[LDA] Pd(111) surface, d_slab = 17.9 Å: density of states within about 0.2 eV of the Fermi energy = 2.306 states/eV per atom
[r²SCAN] Y3RuNi2(101) surface (P4/mmm), d_slab = 12.7 Å: density of states within about 0.2 eV of the Fermi energy = 0.676 states/eV per atom
[HSE] SrAg4 (I4/mmm), (100) surface, 6.4 Å film (remark: doubtful): density of states within about 0.2 eV of the Fermi energy = 0.311 states/eV per atom
[HSE] NbWMo, (110) film, about 8 Å thick ({10-10} on the underlying hexagonal axes), with Al for the outermost W: density of states within about 0.2 eV of the Fermi energy = 0.633 states/eV per atom
[LDA] kotulskite (PdTe): density of states within about 0.2 eV of the Fermi energy = 0.528 states/eV per atom, Fermi-surface average of vF = 5.724 10⁵ m/s
[EV93] CaYAgAl (F-43m): density of states within about 0.2 eV of the Fermi energy = 0.546 states/eV per atom, Fermi-surface average of vF = 5.297 10⁵ m/s
[r²SCAN+rVV10] W4Ni9(10-11) surface (R-3m), d_slab = 3.9 Å: density of states within about 0.2 eV of the Fermi energy = 1.296 states/eV per atom
[r²SCAN] Ti5RhSb2(101) surface (I4/mcm), d_slab = 4.6 Å: density of states within about 0.2 eV of the Fermi energy = 1.231 states/eV per atom
[optB86b-vdW] MgMnP (P4/nmm): density of states within about 0.2 eV of the Fermi energy = 0.398 states/eV per atom, spin polarization ratio near the Fermi energy = 23.10 %, maximum local spin moment = 2.022 μ_B
[r²SCAN+rVV10] CoTi2S4(001) surface (C2/m), d_slab = 15.3 Å: density of states within about 0.2 eV of the Fermi energy = 0.568 states/eV per atom
[HSE] MoNiB2, thin film exposing the (001) face, thickness t ≈ 13 Å (ordered-cell indices), Ir substitution at the outermost Ni sites: density of states within about 0.2 eV of the Fermi energy = 0.272 states/eV per atom
[r²SCAN+SOC] Pt2AgZn2(100) surface (P4/mbm), d_slab = 3.7 Å: density of states within about 0.2 eV of the Fermi energy = 0.384 states/eV per atom
[GGA-PBEsol] LuLaO2(11-20) surface (R-3m), d_slab = 10.1 Å: density of states within about 0.2 eV of the Fermi energy = 0.463 states/eV per atom
[r²SCAN] RuNiSi (Pnma), (100) surface, 8.2 Å film: density of states within about 0.2 eV of the Fermi energy = 0.994 states/eV per atom
[r²SCAN+SOC] AuSn5P4(100) surface (I4/mmm), d_slab = 7.8 Å: density of states within about 0.2 eV of the Fermi energy = 0.354 states/eV per atom
[GGA-PBEsol] Fe4Ni3 (R3m): density of states within about 0.2 eV of the Fermi energy = 1.127 states/eV per atom, spin polarization ratio near the Fermi energy = -23.61 %, maximum local spin moment = 2.477 μ_B
[r²SCAN+D3(BJ)-ATM+SOC] TaRu5Si4(110) surface (P4/mmm), d_slab = 6.2 Å: density of states within about 0.2 eV of the Fermi energy = 0.424 states/eV per atom
[LDA] AgIn5, thin film exposing the (110) face, roughly 9 Å in thickness, outermost In sites occupied by Cd (remark: doubtful): density of states within about 0.2 eV of the Fermi energy = 0.380 states/eV per atom
[optB88-vdW] BaRhPdBi2 (P21/m): density of states within about 0.2 eV of the Fermi energy = 0.604 states/eV per atom
[WC] AgZn4 (Immm): density of states within about 0.2 eV of the Fermi energy = 0.244 states/eV per atom
[LDA] Ru4Ni3 (C2/m), (001) surface, 15.2 Å film: density of states within about 0.2 eV of the Fermi energy = 1.181 states/eV per atom
[GGA-PBEsol] Ca5Zn4Ga(110) surface (P4/mmm), d_slab = 10.2 Å: density of states within about 0.2 eV of the Fermi energy = 0.720 states/eV per atom
[r²SCAN] Ti2VMo2, thin film exposing the (0001) face, thickness t ≈ 14 Å (ordered-cell indices), Sc substitution at the outermost Ti sites: density of states within about 0.2 eV of the Fermi energy = 0.990 states/eV per atom
[r²SCAN] Co3AlSi5(100) surface (C2/c), d_slab = 11.4 Å: density of states within about 0.2 eV of the Fermi energy = 0.451 states/eV per atom